Simulation summary

At the ωB97M-V//r2SCAN+rVV10 with a CCSD(T) cluster correction level, the etch step (*O)3SiF + HF(g) → (*O)2SiF2 + *OH (HF breaking the Si-O back bond) on a-SiO<sub>2</sub>, surface OH number density = 4.1 per nm² (at a site where one Si atom starts bonded to F at 1.58, O at 1.60, O at 1.61, O at 1.63 Å, 1.45 nm² cell) (remark: not checked against measurements; one patch of a glass that a learned potential made; one site of one small amorphous model; the reference surface relaxed to a lower form; the surface is metastable, as it has a lower form) shows a reactant adsorption energy before reaction (negative means binding) of -0.43 eV and a reaction energy referenced to the separated reactants of -1.32 eV.
At the HSE06-D3(BJ)//r2SCAN+rVV10 level, the etch step (*Si)3SiH + MeOH(g) → (*Si)3Si(OCH3) + H2(g) (MeOH replacing H) on Si(111), with one H on each top Si atom (1.15 nm² cell) (remark: not checked against measurements) shows a reactant adsorption energy before reaction (negative means binding) of -0.19 eV, a reaction energy from the separated reactants to the separated products of -0.59 eV, a ΔE from separated reactants to adsorbed products, prior to desorption of -0.66 eV and a desorption energy of the volatile product of 0.07 eV.